Computed values

hydroxylated α-Al2O3(0001), with 15.3 bridging OH per nm², reaction OH* + aniline → NHPh* + H2O (surface group's replacement), 1.37 nm² cell
functional: rev-vdW-DF2//r2SCAN+rVV10
remark: not checked against measurements; the product isn't quite the equation's
reaction energy (from the separated reactants to the separated products): 2.43 eV
reaction energy (from the separated reactants to the adsorbed products, before desorption): 1.26 eV
desorption energy of the gaseous product: 1.18 eV

nickel adatom on graphene
functional: r2SCAN+rVV10
remark: this method missed its lab check on barriers
hopping diffusion barrier in the easiest direction: 0.256 eV

amorphous GeS2, one He atom, at one cell's lowest site, centred 3.64 Å from the nearest atom of the undisturbed glass, closest contact He to S 3.65 Å
functional: PBE0-D3(BJ) on r2SCAN+rVV10 geometries
remark: not checked against measurements; a learned potential made the glass
solution energy (from the free gas, negative if bound): -0.05 eV

vacancy-compensated Sc-doped Pca2₁ Hf0.5Zr0.5O2, Sc on 12.5% of cation sites and vacancies on 3.12% of O sites, (111) layer strained biaxially by -2%, random alloy modelled by a single Hf14Zr14Sc4O62 SQS, no domain walls, long axis as 1 and polarization direction as 3, fluorite taken as the nonpolar reference
functional: r2SCAN+rVV10
remark: the polar phase is strongly distorted
clamped-ion elastic constant C33: 478 GPa

a-HfO2 (6.7 OH/nm²), reaction O-[C5H13O2Si]* + HfCp2Me2 → O-Hf(C5H5)2Me* + [C5H13O2Si]Me* (HfCp2Me2 = bis(cyclopentadienyl)dimethylhafnium) at a full inhibitor layer of trimethoxy(propyl)silane (bound by Si(nPr)(OMe)3 + H* → SiC5H13O2* + CH4O; 2.5 per nm²), less one molecule per cell,, 1.19 nm² periodic slab model
functional: rev-vdW-DF2//r2SCAN+rVV10
remark: not checked against measurements; one patch of a glass that a learned potential made
reaction energy (from the separated reactants to the adsorbed products): -0.12 eV

non-crystalline In-Zn oxide of metal composition In:Zn = 1:1, Zn atom (bonded to 3 O; to 4 O without the defect; 1.75 Å from the defect) at an O vacancy (charge 0; the missing O was bonded to 2 In and 1 Zn; nearest metals In at 1.7 Å, Zn at 1.7 Å, In at 1.8 Å, Zn at 3.4 Å and Zn at 3.5 Å)
functional: r²SCAN
remark: such values missed their lab check; a learned potential made the glass
quadrupole coupling C_Q of ⁶⁷Zn: 31.9 MHz
field-gradient asymmetry η: 0.06

wurtzite Al0.75Sc0.25N with Ca on 6.25% of the cation sites and compensating vacancies on 2.08% of the N sites, stress-free, one quasi-random Al33Sc12Ca3N47 cell
functional: r2SCAN+rVV10
mean Born effective charge of Al (perpendicular to c): 2.59 e
mean Born effective charge of Al (along c): 2.71 e
mean Born effective charge of Sc (perpendicular to c): 2.99 e
mean Born effective charge of Sc (along c): 3.31 e
mean Born effective charge of Ca (perpendicular to c): 2.27 e
mean Born effective charge of Ca (along c): 2.29 e

Pt (space group Fm-3m), cleavage through a sheet of interstitial H in the (111) plane, 3.72 H per nm² or 1 per 4 primitive cells of the plane, neutral cell, cut between atomic planes 2.27 Å apart
functional: r²SCAN
remark: a lower, probably false magnetic state was set aside
traction (at a rigid opening of 0.25 Å): 19.9 GPa
traction (at a rigid opening of 0.45 Å): 22.5 GPa
traction (at a rigid opening of 0.65 Å): 20.4 GPa
traction (at a rigid opening of 0.9 Å): 16.1 GPa
traction (at a rigid opening of 1.4 Å): 8.41 GPa
traction (at a rigid opening of 2.2 Å): 2.70 GPa